HSE06 gives a complex of interstitial hydrogen and nitrogen substituting for oxygen in bixbyite Y$_2$O$_3$ (charge -1, spin 1/2, about C1 symmetry, nucleus: Y with 5 O at 2.24 to 2.39 Å, 1 N at 2.43 Å and 1 H at 2.53 Å, with the most spin) (remark: hardly checked against measurements for such a metal; this charge is never the stable one; the orbital term is left out, and may be large; the isotropic part lacks core polarization) a ⁸⁹Y Fermi contact coupling a$_{iso}$ of -29.9 MHz and an axial component b of the ⁸⁹Y hyperfine tensor (where A∥ = a + 2b) of -3.67 MHz.
HSE06 predicts that a complex of yttrium substituting for zirconium and fluorine substituting for oxygen in ZrHfO$_4$ (Pc, no. 7) (polar orthorhombic phase, Hf and Zr in alternate (001) planes, charge -1, spin 1/2, on the O site with 1 Hf and 2 Zr at a mean 2.11 Å, about C1 symmetry, nucleus: Y with 7 O at 2.14 to 3.05 Å and 1 F at 2.34 Å, part of the defect, 4.01 Å from the atom with the most spin) (remark: hardly checked against measurements for such a metal; this charge is never the stable one; the isotropic part lacks core polarization) has a ⁸⁹Y Fermi contact coupling a$_{iso}$ of 0.13 MHz and an axial component b of the ⁸⁹Y hyperfine tensor (where A∥ = a + 2b) of -0.04 MHz.
r2SCAN on HSE06 geometries gives a substitutional yttrium dopant in cubic diamond (C) (charge 0, spin 1/2, about Cs symmetry, nucleus: Y with 12 C at 1.94 to 2.65 Å, part of the defect, 1.94 Å from the atom with the most spin) (remark: hardly checked against measurements for such a metal; the orbital term is left out, and may be large; the isotropic part lacks core polarization) a ⁸⁹Y Fermi contact coupling a$_{iso}$ of 1.22 MHz and an axial component b of the ⁸⁹Y hyperfine tensor (where A∥ = a + 2b) of -20.9 MHz.
DD-PBE0 on HSE06 geometries predicts that yttrium substituting for lanthanum in hexagonal La$_2$O$_3$ (charge -1, spin 1/2, about Cs symmetry, nucleus: Y with 7 O at 2.22 to 2.95 Å, part of the defect, 5.22 Å from the atom with the most spin) (remark: hardly checked against measurements for such a metal; the defect's images may have set the spin's place; the isotropic part lacks core polarization) has a ⁸⁹Y Fermi contact coupling a$_{iso}$ of 1.24 MHz and an axial component b of the ⁸⁹Y hyperfine tensor (where A∥ = a + 2b) of -0.88 MHz.